Computed values

the aqueous cleavage of the Sn-O bond of Sn(OH)3-OSn(OH)3 (a cluster model of SnO2) by HF, 6 further explicit waters, etchant at 1 mol/L, an alternative to the lowest path found, a path on which the metal first binds the new group by r2SCAN-D4/SMD//B3LYP-D4 (remark: this method missed its lab check; the metal has fewer neighbors than in many solids, so may react far more easily than its film; the metal may hold too few waters; ωB97M-V's barriers on metals are below measured ones; forms with a further bridge, which can be much lower, were left out) → Gibbs energy barrier at 25 °C (largest rise from the reactants or any minimum reached first) 58.7 kJ/mol
protolytic elimination of HI from MoI4 + H2O2 to form Mo(OOH)I3 in the gas phase by r2SCAN-D4//ωB97X-D3(BJ) (remark: the same calculation in ωB97M-V missed its lab check on transition metals' reaction enthalpies) → reaction enthalpy at 298 K -0.3 kJ/mol